Simulation summary

[r2SCAN+U] molybdenum oxide (MoO2) (Pbcn): density = 6.14 g/cm³, DOS(EF) = 0.043 per eV per atom; vs experiment: MoO2 (tugarinovite, P21/c): density 6.58 g/cm³ (calculated from X-ray cell)
[r2SCAN] Tc4Os3Al (P4/mmm): density = 14.52 g/cm³, E_compound − E_competing phases = 164 meV atom⁻¹, DOS(EF) = 0.85 per eV per atom
[r2SCAN+rVV10] Ag3ZrNbS5 (P1): density = 5.52 g/cm³, E_compound − E_competing phases = 29 meV atom⁻¹, cohesive energy per atom = 4.69 eV atom⁻¹, DOS(EF) = 0.11 per eV per atom
[r2SCAN] strontium copper scandium fluoride (SrCuScF6) (C2/m): density = 4.14 g/cm³, E_compound − E_competing phases = 75 meV atom⁻¹, cohesive energy per atom = 5.22 eV atom⁻¹
[r2SCAN] Ti7Ge (P222): density = 5.01 g/cm³, E_compound − E_competing phases = 63 meV atom⁻¹, cohesive energy per atom = 4.77 eV atom⁻¹, DOS(EF) = 0.75 per eV per atom
[r2SCAN] gallium aluminum oxide (Ga3AlO3) (Cmc21): density = 4.46 g/cm³, E_compound − E_competing phases = 295 meV atom⁻¹, cohesive energy per atom = 4.59 eV atom⁻¹
[r2SCAN] copper gallium fluoride (CuGaF6) (Fm-3m): density = 3.89 g/cm³, cohesive energy per atom = 3.71 eV atom⁻¹
[r2SCAN+rVV10] Be(NO3)F (P212121): density = 1.77 g/cm³, E_compound − E_competing phases = 10 meV atom⁻¹, cohesive energy per atom = 4.52 eV atom⁻¹
[r2SCAN+U] MgMn7O12 (Pa-3): density = 4.79 g/cm³
[r2SCAN] Nb-V-Mn compound Nb3V2Mn7 (P4/mmm): density = 7.09 g/cm³, cohesive energy per atom = 4.33 eV atom⁻¹, DOS(EF) = 0.41 per eV per atom
[r2SCAN] SrNi4Si (Cmcm): density = 6.49 g/cm³, E_compound − E_competing phases = 103 meV atom⁻¹, cohesive energy per atom = 4.41 eV atom⁻¹, DOS(EF) = 0.65 per eV per atom
[r2SCAN] Y7Ge (C2/m): density = 4.63 g/cm³, E_compound − E_competing phases = 48 meV atom⁻¹, cohesive energy per atom = 4.35 eV atom⁻¹, DOS(EF) = 0.71 per eV per atom